Simulation summary

| formula | case | method | Wiberg bond order from Ge to the ligand's phosphoryl O | Wiberg bond order from Ge to hydroxide | Wiberg bond order from Ge to water |
|---|---|---|---|---|---|
| [Ge(H₂PO₄)(OH)(H₂O)] in water | trigonal pyramidal, singlet, ligand bound by 1 phosphoryl O, protonated at phosphoryl O ×2; ligand, in any protonation state: phosphate | ωB97M-V/SMD//B3LYP-D4 with no outer waters | 0.60 | 0.75 | 0.38 |